DFT results

Si-site B at the commensurate tetragonal WSi₂(110)/TiN(111) heterointerface, N-terminated on the TiN side, 1 solute per 0.71 nm², 4:9 surface unit cell match, twist angle 0.2°, TiN strain 1.2% and 0.4% by RPBE (remark: the same calculation in r2SCAN missed its lab check; an idealized interface, with no sites tried inside the TiN; the fracture surfaces are metastable) → free-surface minus interface segregation energy per solute atom (Rice-Wang, negative = embrittling), with the solute on the TiN fracture surface -0.37 eV
Si-Si cleavage reaction between F⁻(aq) and the SiH(SiH₃)₂-SiH₃ cluster model of silicon, associative pathway, 3 additional explicit waters, etchant concentration 1 mol/L by r2SCAN-D4/SMD//B3LYP-D4 (remark: this method missed its lab check) → relative Gibbs energy of the pre-reactive complex (25 °C, separated reactants as zero) 31.1 kJ/mol, Gibbs free energy of the first intermediate (adduct) relative to the separated reactants at 25 °C 60.3 kJ/mol, relative Gibbs energy ΔG of INT2 (bond cleaved, incoming group bound to the central atom, 25 °C, separated reactants as zero) 115.2 kJ/mol, G_rel of TS3 (Si–O formation + H transfer, 25 °C, zero at isolated reactants) 109.9 kJ/mol, product-complex free energy at 25 °C, referenced to the free reactants 0.2 kJ/mol
O-site Cl in amorphous In-Ga mixed oxide ([In]:[Ga] = 1:5), O site, pre-defect bonds to Ga of 1.85/1.90/1.91 Å, E_F = E_C, vs. ½Cl₂ and ½O₂ by HISS (remark: a learned potential made the glass; not checked against measurements; one site in one model; includes a lasting rearrangement of the glass) → defect formation energy, q = +1 3.89 eV, defect formation energy, q = -1 4.55 eV
wet-etch step cleaving the Ge-H bond of GeH₂(GeH₃)-H (Ge cluster model) with OH⁻ and N(CH₃)₄⁺ in water, 3 additional explicit water molecules, 1 M preassociated etchant, direct pathway without adduct formation by r2SCAN-D4/SMD//B3LYP-D4 (remark: this method missed its lab check; in ωB97M-V/SMD it lies below a neighboring minimum, so is no barrier from that side) → Gibbs free energy of the second transition state (H transfer) relative to the separated reactants at 25 °C 97.8 kJ/mol
α-cristobalite SiO2(101) with 4.9 NH2 per nm², band of the N-C stretch of CH3 bonded to N (mixed with the N-C stretch of CH2 bonded to C and N; C-C stretch of CH3 bonded to C; the higher in wavenumber of 2 such; one mode per cell) at the reacting site after the step N-H* + Hf(NEtMe)4 → N-Hf(NEtMe)3* + HNEtMe, 1.6 nm² cell by rev-vdW-DF2 (remark: one of several forms of this termination; the product may have lower forms) → avg. bond length (stretching bonds) 1.462 Å
a shorted capacitor of wurtzite Al0.67Sc0.33N (0001) between Mo(110) electrodes, 8 cation planes thick, ordered alloy with zigzag chains of the rarer cation, bcc Mo strained to fit the film, abrupt single-domain model, with Al in place of the metal of the electrode's first plane at its top interface, at the bottom electrode by PBEsol on r2SCAN+rVV10 geometries (remark: the same calculation in r2SCAN+rVV10 missed its lab check; an electrode reconstructed; includes any change in the interface's bonding) → change in electron Schottky barrier height on polarization reversal (P away from minus toward the electrode) -0.39 eV
monoclinic ZrO₂, germanium on the zirconium site next to strontium on the zirconium site, most stable geometry for each charge state by DD-r2SCAN (remark: the pair may not be bound; not checked against measurements) → lowest principal value of the defect elastic dipole, q = -4, Fermi energy at the valence-band maximum (expansion positive) 21.6 eV, elastic dipole tensor, middle principal component, q = -4, E_F at VBM, positive if the defect expands the lattice 30.3 eV, maximum principal elastic dipole, charge -4, E_F − E_VBM = 0 (positive for expansion) 46.5 eV
bare (111)-oriented aluminum surface, ordered monolayer of the alcohol C8H18O (R-OH → RO* + ½ H2, R = octyl), Γ = 4.84 molecules nm⁻², 1/cell by rev-vdW-DF2 (remark: this kind of calculation missed its lab check; such changes were mostly too negative; a thicker slab binds a little more weakly) → work function shift relative to the uncoated surface -2.23 eV
wet-etch step in which aqueous NH₂O⁻ breaks the Si-O bond of the SiO₂ cluster model Si(OSiH₃)₂(OH)-OSiH₃, associative pathway, 3 additional explicit waters, etchant concentration 1 mol/L by PBE0-D3(BJ)/SMD//B3LYP-D4 (remark: this method missed its lab check) → Gibbs free energy of the first intermediate (adduct) relative to the separated reactants at 25 °C -1.8 kJ/mol
inward diffusion of Si at the Rh(110) surface, 1.6 Si atoms/nm², from its most stable site on the surface to that 2.15 to 4.3 Å deep by RPBE + harmonic transition-state theory on rescaled rev-vdW-DF2 geometries and vibrations (remark: not checked against measurements; a whole plane shifted sideways, so it may depend on the slab's size; the saddle leads to a state with a displaced host atom) → common logarithm of the first-order rate constant (s⁻¹) at 200 °C -25.3, common logarithm of the first-order rate constant (s⁻¹) at 300 °C -18.8, common logarithm of the first-order rate constant (s⁻¹) at 400 °C -14.2
reaction IrCp(CO)2* + O* → IrCp(CO)* + CO2* on Ir(100) by harmonic transition-state theory on RPBE//rev-vdW-DF2 (remark: an adsorbate's ring lies on the surface, and has nearly left its metal; the saddle is only one stage's, and another may be higher; DFT didn't follow the whole path) → log10 of the forward rate constant in site⁻¹ s⁻¹ at 200 °C and unit coverages -7.8, log10 of the forward rate constant in site⁻¹ s⁻¹ at 300 °C and unit coverages -4.1, log10 of the forward rate constant in site⁻¹ s⁻¹ at 400 °C and unit coverages -1.6, log10 k_b (s⁻¹ per site, unit coverages) at 300 °C 2.3
the reaction SiICH3* → CH3* + SiI* on Mo/Si-terminated tetragonal MoSi2(110) by optB88-vdW//rev-vdW-DF2 (remark: not checked against measurements) → reaction energy for separately adsorbed reactants and products 0.35 eV
Mo(C₆H₆)_ads → Mo_ads + C₆H₆_ads step on the Si-terminated Mo₅Si₃(110) surface by RPBE//rev-vdW-DF2 (remark: this method puts whole depositions too far uphill) → reaction energy for separately adsorbed reactants and products 2.66 eV
bare wurtzite ZnO(10-10), F atom (bonded to 3 Zn of the surface) of the adsorbed product of the step WF5* → WF4* + F* (earlier: WF6 dissociates at its bond to F), coverage 0.75 per nm² by r2SCAN on r2SCAN+rVV10 geometries (remark: the product may have lower forms) → ground-state QTAIM charge of F -0.77 e, Bader atomic charge q(F) in the core-hole final state, hole charge counted -0.05 e, increase in the adsorbate's Bader electron population with the core hole (an overestimate of the charge transfer) 0.20
initially bare (110)-oriented rutile SnO₂ after replacement of 1.6 × 10¹⁴ O atoms/cm² with 2 Br per atom removed, reaction O(surface) + Br2(g) → 2 Br(surface) + 1/2 O2(g), surface area of 1.29 nm² per cell by rev-vdW-DF2//r2SCAN+rVV10 (remark: not checked against measurements; sensitive to the slab's thickness) → mean reaction energy between zero coverage and this coverage -0.70 eV
monoclinic HfO₂, nitrogen on the oxygen site next to an oxygen monovacancy, 4-fold Hf-coordinated O site (mean distance 2.20 Å) and 4-fold Hf-coordinated O site (mean distance 2.20 Å), total magnetic moment 1 μB for q = 0 and 0 μB for q = -1, metastable configuration for q = 0 by DD-r2SCAN (remark: such values missed their lab check) → lattice relaxation energy in charge state 0, starting from the relaxed structure of charge state -1 0.99 eV, S (q = 0, from the q = -1 geometry) 29, effective vibrational energy ħΩ of the charge 0 state along the 0/-1 configuration coordinate 27 meV, lattice relaxation energy in charge state -1, starting from the relaxed structure of charge state 0 0.97 eV, S (q = -1, from the q = 0 geometry) 28, effective vibrational energy ħΩ of the charge -1 state along the 0/-1 configuration coordinate 28 meV